First-principles data

LC-ωPBE-D3(BJ)/SMD//B3LYP-D4 run on breaking of the Al-N bond in a cluster model of AlN, AlCl2(H2O)-NH2, on reaction with HBr in the aqueous phase, 3 extra explicit H2O, [preassociated etchant] = 1 M, via initial coordination of the entering group to the metal (remark: this method missed its lab check; the change with temperature is unreliable; the metal has fewer neighbors than in many solids, so may react far more easily than its film; the metal may hold too few waters; ωB97M-V's barriers on metals are below measured ones) finished: log10 of the Eyring rate per bond in s⁻¹ (80 °C, 1 mol/L of preassociated etchant) = -0.9
rev-vdW-DF2 run on parallel MoSi2N4 bilayer sliding from AbBcBbA BcCaCcB to AbBcBbA CaAbAaC stacking, +2% equibiaxial strain, bottom-up stacking notation, uppercase anions (remark: not checked against measurements) finished: energy of a shear domain wall (Frenkel-Kontorova model) = 1.585 eV/nm, energy of a tensile domain wall (Frenkel-Kontorova model) = 2.594 eV/nm, width of a tensile domain wall (Frenkel-Kontorova model) = 11.08 nm
r2SCAN meta-GGA run on amorphous In-Ga-Zn-O (In:Ga:Zn = 10:1:1), O atom (bonded to 3 In and 1 Zn; 2.77 Å from the defect) at interstitial H (charge -1; as H on metal; nearest metals In at 1.8 Å, Zn at 2.2 Å, In at 2.8 Å, In at 3.2 Å and In at 3.2 Å) (remark: such values missed their lab check; a learned potential made the glass; usually not the lowest form at this charge; includes a lasting rearrangement of the glass) finished: quadrupole coupling C_Q of ¹⁷O = 2.46 MHz, field-gradient asymmetry η = 0.61
r2SCAN meta-GGA run on amorphous In-Zn-O with In:Zn = 1:2, In atom (bonded to 5 O and 1 H; to 6 O without the defect; 1.96 Å from the defect) at an O vacancy holding one H (charge -1; as H on metal; the missing O was bonded to 2 In and 2 Zn; nearest metals Zn at 1.9 Å, In at 2.1 Å, In at 2.3 Å, Zn at 2.7 Å and Zn at 3.2 Å) (remark: such values missed their lab check, which had only other elements; a learned potential made the glass; it may ionize in a larger cell; metals trap two of the electrons, and in HSE06 such forms are almost never as stable as charge +1) finished: quadrupole coupling C_Q of ¹¹⁵In = -109 MHz, field-gradient asymmetry η = 0.81
transition-state theory on PBEsol with r2SCAN+rVV10's prefactor run on Co/Ta(2 ML)/Mo(110) (single adatom, pseudomorphic film) (remark: not checked against measurements; functionals disagree on its spin; the added element's arrangement is assumed) finished: rate per path of hopping in the easiest direction (25 °C) = 900 s⁻¹, rate per path of hopping in the easiest direction (100 °C) = 69000 s⁻¹, rate per path of hopping in the easiest direction (250 °C) = 9.7e+06 s⁻¹, rate per path of hopping in the easiest direction (400 °C) = 1.5e+08 s⁻¹
RPBE//rev-vdW-DF2 run on Al(CH3)2Cl adsorbed on Al/Sc-terminated Al3Sc(111) precovered with 2.5 (MeCp) per nm², 2.03 nm² surface supercell (remark: the same calculation in rev-vdW-DF2 missed its lab check on clean surfaces; the surface itself rearranges; the layer rearranges into a higher form than its reference, and a lower one may exist; an adsorbed state may be short-lived; may include a further rebuilding of the surface; the clean surface's cell may differ in width) finished: change in adsorption energy from the clean surface (positive if weaker) = 1.27 eV
HSE06 hybrid DFT run on alpha-alumina, Ca(Al)–H(i) center, charge +1, spin 1/2, about C1 symmetry, nucleus: Al with 6 O at 1.79 to 2.03 Å, 2.01 Å from the atom with the most spin (remark: the isotropic part lacks core polarization) finished: isotropic ²⁷Al hyperfine coupling a = -13.4 MHz, axial ²⁷Al hyperfine coupling b (A∥ = a + 2b) = 0.62 MHz
RPBE//r2SCAN+rVV10 run on H/Al0.25Ga0.75N(000-1), reaction Mg(C5H5)2(g) + H* → MgC5H5* + C5H6(g) (exchange with a surface group; the molecule's C atom bonds to the surface group's H atom, and the rest of the molecule stays on the surface) at a surface N atom, H coverage of 3/4 monolayer, surface supercell of 1.04 nm² (remark: not checked against measurements; crowded by its periodic images; one random arrangement of the alloy) finished: activation barrier (largest rise from a minimum to a saddle) = 1.55 eV
LC-ωPBE-D3(BJ)/SMD//B3LYP-D4 with no outer waters run on the aqueous conversion of [Ce(C7H4O3)(H2O)6]⁺ (square antiprismatic, doublet, ligand bound by 1 carboxyl O and 1 phenolic O) to [Ce(C7H4O3)(H2O)5]⁺ (capped trigonal prismatic, doublet, ligand bound by 1 carboxyl O and 1 phenolic O), balanced by liquid water; ligand, in any protonation state: salicylate (remark: not checked against measurements) finished: standard Gibbs energy change at 25 °C = -6.4 kJ/mol
binary-encounter-Bethe (BEB) theory on G0W0 levels//ωB97X-D3(BJ) run on gaseous InCl2(OSiMe3), name: dichloro(trimethylsiloxo)indium (remark: this method missed its lab check) finished: peak total electron-impact ionization cross section = 24.7 Å²
DFT-LDA run on Y-substituted polar orthorhombic Hf0.5Zr0.5O2 with Y on 12.5% of cation sites and 3.12% of the O sites vacant to compensate it, Hf14Zr14Y4O62 SQS (one configuration), (001) film strained biaxially by +2%, collective polarization reversal, anions crossing the cation planes, Pbcm-mediated (remark: the same calculation in r2SCAN+rVV10 missed its lab check; real films switch at far lower fields) finished: intrinsic coercive field from the path's steepest slope (forward) = 18.1 MV/cm, intrinsic coercive field from the path's steepest slope (backward) = 26.9 MV/cm
B3LYP-D4/C-PCM run on the aqueous cleavage of the Si-P bond of SiF3-PH2 (a cluster model of phosphorus-doped silicon) by HF2⁻, 3 further explicit waters, etchant at 1 mol/L, associative path (remark: this method missed its lab check; rough, as its top isn't a saddle) finished: Gibbs energy rise at 25 °C (between the two points that set ωB97M-V's barrier) = 33.1 kJ/mol
HSE06 hybrid DFT run on InGaZnO4 in P2/m, N on O's site next to Zn on Ga's site, with its cations ordered, on the O site with 2 Ga + 2 Zn neighbours at a mean 1.99 Å, net spin 2 μB at charge 0 and 1 μB at charge -1, in a metastable form at charge -1 (remark: one charge is never the lowest (negative U); the pair isn't bound at some charges; such energies were too low in their lab check) finished: vertical emission energy if radiative (electron capture at charge 0) = 0.90 eV, vertical photoionization energy (electron release from charge -1) = 2.47 eV, vertical emission energy if radiative (hole capture at charge -1) = 0.55 eV, vertical photoionization energy (hole release from charge 0) = 2.12 eV
r2SCAN meta-GGA run on zirconium nitride in Fm-3m, No. 225, under [111] uniaxial tensile stress (remark: past the first instability in r2SCAN) finished: shortest Zr-N distance (among the unstrained crystal's neighbours, at the highest stress) = 2.6 Å, longest Zr-N distance (among the unstrained crystal's neighbours, at the highest stress) = 2.60 Å
r2SCAN meta-GGA run on ruthenium monosilicide in Pm-3m, No. 221, compressive loading in the [100] direction, uniaxial stress state finished: strain energy (at 0.8% compressive strain) = 1.2 meV/atom, strain energy (at 2% compressive strain) = 7.8 meV/atom, strain energy (at 4% compressive strain) = 33.1 meV/atom, strain energy (at 6% compressive strain) = 78.6 meV/atom, strain energy (at 8% compressive strain) = 147.3 meV/atom, strain energy (at 10% compressive strain) = 241.1 meV/atom
binary-encounter-Bethe (BEB) theory on G0W0 levels//ωB97X-D3(BJ) run on gaseous W(CO)4(NMe3), name: tetracarbonyl(trimethylamine)tungsten (remark: not checked against measurements) finished: electron-impact ionization rate coefficient (Maxwellian electrons, kT = 2 eV) = 1.9e-15 m³/s, electron-impact ionization rate coefficient (Maxwellian electrons, kT = 3 eV) = 9.8e-15 m³/s, electron-impact ionization rate coefficient (Maxwellian electrons, kT = 5 eV) = 4.8e-14 m³/s, electron-impact ionization rate coefficient (Maxwellian electrons, kT = 10 eV) = 2.2e-13 m³/s
rev-vdW-DF2 run on dissociation of adsorbed MoCl4 into adsorbed MoCl3 and Cl on Mo/Si-terminated tetragonal MoSi2(110) (remark: this method missed its lab check) finished: activation barrier from the adsorbed reactant = 0.67 eV, energy of the transition state relative to the gas-phase reactant = -4.41 eV
r2SCAN ΔSCF on r2SCAN+rVV10 geometries run on clean (010)-oriented NiSi surface (Pnma convention, b shorter than a and c), Cl atom (in Cl3Nb; bonded to Nb, and to Si of the surface; Cl-Nb 2.54 Å, Cl-surface Si 2.28 Å) of reacted NbCl5 (split into Cl3Nb (on Ni and Si), Cl (on Si) and Cl (on Ni and Si)), surface coverage 0.89 nm⁻² (remark: its lab check passed, but had no case like this; the thin slab distorts; the surface is metastable, as it has a lower form; other products may be lower) finished: core-level Cl 2p3/2 binding energy (from the Fermi level, calibrated to one measured line) = 198.87 eV
HSE06 hybrid DFT run on wurtzite aluminum nitride in P6_3mc, No. 186, Ca(Al)–O(N) center, charge state +1, total spin 1/2, approximate point group C1 finished: net spin on all the Al atoms = 0.00 electrons, net spin on all the Ca atoms = 0.05 electrons, net spin on all the N atoms = 0.95 electrons, net spin on all the O atoms = 0.00 electrons
r2SCAN-D4/SMD//B3LYP-D4 with 12 explicit outer waters run on reaction [TiO(H2O)5]²⁺ + C6H5NO2 ⇌ [TiO(C6H5NO2)(H2O)4]²⁺ + H2O in aqueous solution, ligand, in any protonation state: picolinate (remark: not checked against measurements, and ωB97M-V/SMD's mean absolute error on binding constants is 2.5 log units) finished: log10 of the equilibrium constant at 25 °C = 2.4
r2SCAN+rVV10//rev-vdW-DF2 run on reaction I2* → 2 I* on Si-terminated MnP-type RhSi(011) (axes b < a < c) precovered with 8.8 Cl per nm², 1.58 nm² surface supercell (remark: the same calculation in rev-vdW-DF2 missed its lab check on clean surfaces' barriers; the saddle has no imaginary mode on a rigid slab; any barrier to entering the layer is left out) finished: energy of the transition state relative to the gas-phase reactant = -0.14 eV
r2SCAN meta-GGA run on disilicon dinitride oxide, recoil event initiated on the silicon sublattice, sinoite structure (c < b < a), 3 N and 1 O neighbours, 200-atom cell, 0 K, knock-on about 3° from [100], 59° from a bonded-neighbour direction, line of flight 1.5 Å from the N atom 0.9 Å ahead, one 51.4 eV recoil event (remark: not checked against measurements) finished: potential energy over the perfect crystal's (at the trajectory's highest frame) = 39.05 eV
GGA-PBEsol run on Gd-substituted BaZrO3 perovskite (2 Gd replacing Ba, 1 Ba vacancy, 8-f.u. cell), most stable configuration found, relaxed to zero stress, Pmm2, apc ≤ bpc ≤ cpc (remark: not checked against measurements) finished: lattice constant a = 4.115 Å, lattice constant b = 4.116 Å, lattice constant c = 4.130 Å, volume per formula unit = 69.96 Å³, mean bond angle at the anions that join octahedra = 159.9 degrees
r2SCAN molecular dynamics run on fluorinated monoclinic HfO2(-111) with 18.3 F per nm², after 4.6 exchanges per nm² of O for 2 F, one impact of a neutral 25 eV Ar atom, incidence: normal, impact parameters: 0.85 Å (F, 2.1 Å deep) and 1.61 Å (Hf, 2.9 Å deep), slab temperature: 0 K, depth origin: topmost host atom, positive downward (remark: the total energy wasn't well conserved; one trajectory, not a mean) finished: kinetic energy of the projectile (at 1.2 fs) = 25.02 eV, kinetic energy of the projectile (at 7.1 fs) = 25.03 eV, kinetic energy of the projectile (at 13 fs) = 25.01 eV, kinetic energy of the projectile (at 18.9 fs) = 24.82 eV, kinetic energy of the projectile (at 24.8 fs) = 23.72 eV, kinetic energy of the projectile (at 30.9 fs) = 18.97 eV
r2SCAN+rVV10 on rescaled PBEsol geometries run on ruthenium aluminide in Pm-3m, No. 221, adsorbed O* on the (110) facet, unreconstructed (5 4 -1), [1-11]-oriented steps, w = 10.9 Å, step-site O at 1 per 10.3 Å of step, coordination 1 Al(edge) + 1 Ru(edge) (remark: not checked against measurements; run without spin, though a magnetic state may lie lower) finished: energy relative to its best terrace site = 0.02 eV
HSE06 on r2SCAN geometries run on amorphous In-Ga-Zn-O (In:Ga:Zn = 4:1:1), O atom (bonded to 2 In and 1 Zn; to 3 In and 1 Zn without the defect; 1.43 Å from the defect) at interstitial H (charge -1; as a hydroxyl; nearest metals Zn at 2.5 Å, In at 2.5 Å, In at 2.7 Å, In at 2.8 Å and In at 3.0 Å) (remark: such values missed their lab check; a learned potential made the glass; metals trap two of the electrons, and in HSE06 such forms are almost never as stable as charge +1; includes a lasting rearrangement of the glass) finished: quadrupole coupling C_Q of ¹⁷O = 4.06 MHz
HSE06 hybrid DFT run on wurtzite GaN in P63mc, As on N's site next to Mg on Ga's site, charge 0, spin 1/2, about C3v symmetry, nucleus: N with 3 Ga at 1.91 to 1.93 Å and 1 Mg at 2.00 Å, 3.24 Å from the atom with the most spin, mean of 3 alike finished: isotropic ¹⁴N hyperfine coupling a = 7.57 MHz, axial ¹⁴N hyperfine coupling b (A∥ = a + 2b) = 3.38 MHz, quadrupole coupling eQVzz/h of ¹⁴N = -1.85 MHz, field-gradient asymmetry η = 0.22, net spin on the atom (in its Voronoi cell) = 0.064 electrons, net s spin on the atom (in its PAW sphere) = 0.003 electrons
r2SCAN with a full core hole run on amorphous In-Ga-Zn-O (In:Ga:Zn = 1:1:2), mean spectrum of 8 random O atoms, undefected host, quenched structure no. 7, broadening width 1 eV, energies corrected to reproduce the experimental peak in ZnO (remark: such values missed their lab check; a learned potential made the glass) finished: onset of the O K-edge absorption (where the cross-section reaches 0.25 Mb) = 532.03 eV, centroid of the O K-edge absorption (over 528 to 548 eV) = 538.68 eV, peak energy of the O K-edge absorption (1st of 2 peaks) = 534.5 eV, peak energy of the O K-edge absorption (2nd of 2 peaks) = 537.9 eV
PBE0-D3(BJ)/SMD//B3LYP-D4 run on reaction of HF with SiF3(SiH2SiH3) in water to give SiF4 and Si2H6, undissociated species, c = 1 mol/L, pure H2O as implicit solvent only (remark: checked against only a few measurements; the continuum hydrates HF too weakly) finished: Gibbs energy of reaction at 25 °C = -110.7 kJ/mol
HSE06 ΔSCF on r2SCAN+rVV10 geometries run on clean Ge(100)-p(2×2) with buckled dimers, C atom (in C4H10Al; bonded to 2 H, C and Al; one of 2 alike) of reacted AlEt3 (split into C4H10Al (on Ge) and C2H5 (on Ge)), surface coverage 0.78 nm⁻² (remark: not checked against measurements; other products may be lower) finished: core-level C 1s binding-energy shift (relative to C bonded to 2 H, C and Al in gaseous AlEt3) = -0.98 eV
r2SCAN meta-GGA run on normal Ge–Ge bond with one extra F near the interface of Ge(001) with nitrided GeO2, 1.1 Å from interface 2 on the Ge side (remark: one site in one model; the passivant doesn't stay bonded at the defect; the same calculation in HSE06 missed its lab check) finished: transition level above valence band of Ge (+1/-1) = 0.16 eV
LAK on r2SCAN geometries run on amorphous In-Ga-Zn-O (In:Ga:Zn = 2:3:1), O atom (bonded to 2 In and 1 Ga; 3.26 Å from the defect) at an O vacancy (charge +2; the missing O was bonded to 2 In and 2 Ga; nearest metals Ga at 2.2 Å, In at 2.4 Å, In at 2.5 Å, Ga at 3.0 Å and Ga at 3.3 Å) (remark: such values missed their lab check; a learned potential made the glass) finished: quadrupole coupling C_Q of ¹⁷O = 4.49 MHz